When a complex of a hydrogen interstitial defect and a hydrogen interstitial defect (Hᵢ–Hᵢ) in tungstenite (tungsten disulfide) [P6₃/mmc, no. 194] (2H polytype, at the measured lattice, charge 0, atom: S with 3 W at 2.38 to 2.40 Å, 2.1 Å from the defect) is calculated with r2SCAN ΔSCF (remark: such values missed their lab check, which had only other elements), the S 2p binding energy shift with respect to the pristine bulk is 0.07 eV, the S 2p initial-state CLS vs. defect-free bulk is 0.05 eV and the ΔEB(S 2p) due to final-state effects (vs. the pristine host) is 0.02 eV.

When a complex of sulfur at a substitutional site and tellurium at a substitutional site (S(Si)–Te(Si)) in Si (silicon) (charge +2, atom: S with 3 Si at 2.28 to 2.29 Å, part of the defect) is calculated with HSE06 ΔSCF on r2SCAN geometries (remark: such values missed their lab check, which had only other elements; one k-point can split like atoms by about 0.3 eV; less sure, as charge may have moved towards the hole), the S 2p XPS chemical shift vs. S on the Si site (q = 0) is 0.48 eV.

When a complex of oxygen at the sulfur position and oxygen at the sulfur position (O(S)–O(S)) in 2H-molybdenum disulphide (2H polytype, at the measured lattice, charge 0, atom: S with 3 Mo at 2.39 to 2.41 Å, 5.5 Å from the defect) is calculated with r2SCAN ΔSCF (remark: such values missed their lab check, which had only other elements), the S 2p binding energy shift with respect to the pristine bulk is 0.05 eV, the S 2p initial-state CLS vs. defect-free bulk is 0.05 eV and the ΔEB(S 2p) due to final-state effects (vs. the pristine host) is 0.00 eV.

When a complex of aluminum at the silicon position and sulfur at the oxygen position (Al(Si)–S(O)) in alpha-quartz silica [P3₂21, no. 154] (charge -1, atom: S with 1 Si at 2.03 Å and 1 Al at 2.21 Å, part of the defect) is calculated with PBEsol ΔSCF on r2SCAN geometries (remark: such values missed their lab check, which had only other elements), the S 2p XPS chemical shift vs. S on the O site (q = 0) is -1.73 eV.